Crystal, Symmetry, System, Theory, Remark, Result
the reactant complex of the gas-phase abstraction Cu(iPr-amd) + OH → Cu(CH3CH(CH3)NC(CH2)NCH(CH3)CH3) + H2O, -, "doublet; iPr-amd: N,N'-diisopropylacetamidinate", PW6B95-D3(BJ)//ωB97X-D3(BJ), not checked against measurements, relative enthalpy ΔH at 298 K (isolated reactants taken as zero) -285.6 kJ/mol
reaction W(N(CH3)2)* → W(CH3NCH2)* + H* on W(110), -, -, RPBE//rev-vdW-DF2, -, E_a from the adsorbed reactant 0.61 eV
amorphous In-Ga-Zn oxide (In:Ga:Zn = 1:3:6), -, "H atom (neighbours Ga at 1.60 Å (which has 3 O), Zn at 1.78 Å (3 O); nearest O at 2.52 and 2.63 Å) at an O vacancy holding two H (charge +2; as one H on metal and a hydroxyl; the missing O was bonded to 1 Ga and 3 Zn; nearest metals Ga at 1.7 Å, Zn at 2.0 Å, Zn at 2.1 Å, Zn at 2.4 Å and Ga at 3.3 Å)", DFT (r2SCAN), "such values missed their lab check, which had only other elements; a learned potential made the glass; includes a lasting rearrangement of the glass", electric quadrupole coupling constant C_Q of the ²H nucleus 0.079 MHz; asymmetry parameter η of the electric field gradient tensor 0.27
gaseous Rh(CO)(CNMe)⁻, -, "singlet, anion of: carbonyl(methyl isocyanide)rhodium", ωB97X-D3(BJ), -, zero-point vibrational energy (ZPVE) 1.483 eV
"tetragonal HfO2:In,Ta (P42/nmc, 6.25% In and 6.25% Ta relative to all cations)", -, "unstressed, disorder represented by a single Hf28In2Ta2O64 quasirandom cell", DFT (PBEsol), the same calculation in r2SCAN+rVV10 missed its lab check, total energy relative to the ferroelectric orthorhombic phase (Pca21) 67.7 meV per formula unit
the reaction SiH3N(C(CH3)(NCH3))(CH3)* → Me-amd* + SiH3* on Ru(10-15), -, "Me-amd: N,N'-dimethylacetamidinate", RPBE//rev-vdW-DF2, not checked against measurements, ΔE_r (each adsorbed species calculated separately) -0.63 eV
wurtzite zinc oxide, "P6_3mc, no. 186", Zn-site K, r²SCAN with HSE06 band edges + a polaron self-interaction correction, may be too deep; the host's gap may be too narrow; this method missed its lab check, (0/1-) acceptor level above the valence band 0.58 eV; (0/1-) acceptor level below the conduction band 1.97 eV
reaction of adsorbed hfac with adsorbed H2O to give adsorbed Hhfac and adsorbed OH on Rh(211), -, "Hhfac: hexafluoroacetylacetone (enol), hfac: hexafluoroacetylacetonate", harmonic transition-state theory on rev-vdW-DF2, this method missed its lab check on barriers, "base-10 logarithm of the per-site forward rate constant in s⁻¹ at 200 °C and unit coverages 7.9; base-10 logarithm of the per-site forward rate constant in s⁻¹ at 300 °C and unit coverages 8.4; base-10 logarithm of the per-site forward rate constant in s⁻¹ at 400 °C and unit coverages 8.8; log10 of the site-normalized backward rate constant in s⁻¹ at unit coverages, 300 °C 7.1"
an O vacancy in amorphous In-Ga oxide (In:Ga = 1:1), -, "180-atom sample no. 4, Fermi level at the conduction band minimum, against ½O2", HSE06 (relaxed in HSE06), a learned potential made the glass; not checked against measurements, formation energy at the most stable site in charge state 0 2.04 eV
gaseous GeClI3, -, name: chlorotriiodogermane, PBE0-D3(BJ)//ωB97X-D3(BJ), "not checked against measurements; probably a little low, as the bonds to iodine come out too short", vertical first electron affinity 1.70 eV; vertical photodetachment energy of the anion 3.11 eV
monoclinic HfO2, P21/c, "vacancy of O next to a vacancy of O, charge +1, spin 1/2, on the O site with 4 Hf at a mean 2.20 Å and the O site with 3 Hf at a mean 2.08 Å, about C1 symmetry, nucleus: O with 3 Hf at 2.05 to 2.10 Å, 3.64 Å from the atom with the most spin", hybrid DFT (HSE06), -, ¹⁷O A-tensor eigenvalue of smallest magnitude -4.82 MHz; oxygen-17 hyperfine interaction tensor eigenvalue with the middle absolute value -4.95 MHz; oxygen-17 hyperfine interaction tensor eigenvalue farthest from zero -12.3 MHz; core-polarization contribution to the ¹⁷O isotropic hyperfine coupling constant 1.84 MHz
H_i in a-InGaZnO4 (quench rate 270 K/ps), -, 168-atom model no. 2, HISS + transition-state theory with r²SCAN prefactors, "a learned potential made the glass; the activation energy is too high, to judge by measurements", "log10 of the defect diffusion coefficient in cm²/s at 200 °C, with the Fermi level at the CBM and trapping at charge -1 -15.8; log10 of the defect diffusion coefficient in cm²/s at 400 °C, with the Fermi level at the CBM and trapping at charge -1 -11.7"
"AlMe2Cl adsorbed on bare α-quartz SiO2(0001), closed by siloxane bridges", -, 0.70 intact molecules per nm², r²SCAN+rVV10, "not checked against measurements; counts from the monomer, though the vapour can be largely dimers", E_ads (negative for stable adsorption) -0.60 eV
"GeH(GeH3)(OH)-H + HO2⁻ reaction (aqueous Ge–H oxidation, Ge cluster model)", -, "stepwise oxidation mechanism, 3 additional explicit waters, etchant concentration 1 mol/L", LC-ωPBE-D3(BJ)/SMD//B3LYP-D4, this method missed its lab check, "Gibbs free energy of association of the separated reactants into the reactant complex at 25 °C 13.9 kJ/mol; Gibbs free energy change for forming the intermediate adduct from the separated reactants at 25 °C 20.0 kJ/mol; ΔG(TS2) vs. separated reactants (H–O forming, Ge–H and O–O breaking, 25 °C) 136.7 kJ/mol; G_rel of the product complex (25 °C, reference: infinitely separated reactants) -356.7 kJ/mol"
rutile TiO2 with 6 Ge for Ti in 8 formula units, -, "one quasi-random cell, stress-free", HSE06 on r²SCAN+rVV10 geometries, not checked against measurements, ΔE relative to 0.25 TiO2 (rutile) + 0.75 GeO2 (rutile) 72.7 meV per formula unit
gas-phase dissociative ionization e⁻ + SbMe3 → SbMe2⁺ + CH3 + 2 e⁻, -, -, CCSD(T)//ωB97X-D3(BJ), not checked against measurements, "E_th (thermochemical, 0 K) 9.99 eV"